First-principles data

Within r²SCAN+rVV10, the reaction AsH2C(CH3)3(g) + Cl* → AsHC(CH3)3* + HCl(g) (exchange with a surface group; the molecule's H atom bonds to the surface group's Cl atom, and the rest of the molecule stays on the surface) at a surface Ga atom on otherwise clean GaP(001) 2×4 surface with mixed dimers (a neighbouring P bears H, 2.36 nm² cell) (remark: its k-points omit Γ, so the gap may be too wide) is found to have a slab HOMO energy vs. vacuum before reaction of -5.22 eV, a slab LUMO energy relative to vacuum before the reaction step of -3.76 eV and a vacuum-aligned highest occupied eigenvalue of the slab in the final state without any gas-phase product of -4.78 eV.
Within HSE06, an O-for-C substitution adjacent to a Mg-for-Si substitution in 4H-carborundum (4H polytype, charge -1, spin 1/2, on the hexagonal site of C and the quasi-cubic site of Si, about Cs symmetry, nucleus: Si with 3 C at 1.84 Å, with the most spin) (remark: the isotropic part lacks core polarization) is found to have a ²⁹Si Fermi contact term of -105 MHz and an anisotropic ²⁹Si hyperfine constant b (A∥ = a + 2b) of -52.2 MHz.
Within r²SCAN+rVV10, the band of the Si-Si stretch of SiH bonded to Ge and two Si (mixed with the motion of the slab's own bonds; one mode per cell) at the reacting site after the step SiH2* → SiH* + H* (bridging neighbouring atoms of two dimers in one row (Si and Ge)) on otherwise bare Si(001)-2×1 (2.4 nm² cell) (remark: the product may have lower forms) is found to have a relative contribution of the named vibration to the band of 47 %.
V migration by the vacancy mechanism in MoP (P-6m2) (on Mo's site, paired with a vacancy of Mo) was studied in r²SCAN, where its Bader charge on V at the saddle point equals 1.15 e, its μ(V) at the transition state equals 0.03 μ_B, its defect relaxation volume in the saddle-point configuration equals 1.6 Å3 and its nearest vanadium-phosphorus distance at the transition state equals 2.39 angstrom.
Within optB88-vdW//rev-vdW-DF2, the dissociation of adsorbed CH₃CH₂I into adsorbed CH₂CH₂I and H on CO-precovered Ir(111) (7.8 CO per nm²) (1.03 nm² cell) (remark: the same calculation in rev-vdW-DF2 missed its lab check on clean surfaces' barriers; the layer rearranges into a higher form than its reference, and a lower one may exist; the barrier may be too high, as the path starts above the reactants' lowest state) is found to have a reaction barrier measured from the adsorbed reactant of 1.83 eV and a reverse reaction barrier with respect to separately adsorbed products of 1.09 eV.
Within PBEsol with spin-orbit coupling, a single quintuple layer of Al₂SSe₂ in the α-In₂Se₃ type with Se-Al-S-Al-Se atomic sheets from the bottom (relaxed from a polar start, fourfold metal below and sixfold above) (remark: not checked against measurements) is found to have an energy of the valence band top at the Gamma point measured from the vacuum level above of -6.312 eV and a conduction band edge at M with respect to the vacuum level above the slab of -4.891 eV.
Within ωB97X-D3(BJ), the gas-phase reaction MoClF₅ + HCl → MoCl₂F₄ + HF is found to have a reacting Mo-F bond length in reactant 1 of 1.82 angstrom, a Mayer bond order of the reacting Mo-F bond in the first reactant of 0.98, a Hirshfeld atomic charge on molybdenum in reactant 1 of 1.06 e, a d(H–Cl) of the reacting bond in the second reactant of 1.28 angstrom and a Mayer bond order (MBO) of the reactive H–Cl bond in the second reactant of 0.99.
Within harmonic transition-state theory on optB88-vdW//rev-vdW-DF2, the reaction Hf(NH2)Cp2* + H* → Hf(NH2)(Cp)* + CpH* on Hf/N-terminated HfN(100) (remark: the same calculation in rev-vdW-DF2 missed its lab check on barriers; the saddle is only one stage's, and another may be higher; a lower path, on which other bonds change too, may exist; the barrier may be far too high, as the path may not begin at the reactant's lowest pose; DFT didn't follow the whole path) is found to have a log10 k_fwd (s⁻¹ per site, unit coverages) at 200 °C of -12.1, a log10 k_fwd (s⁻¹ per site, unit coverages) at 300 °C of -7.8, a log10 k_fwd (s⁻¹ per site, unit coverages) at 400 °C of -4.8 and a log10 kb (s⁻¹ per site, unit coverages) at 300 °C of -4.6.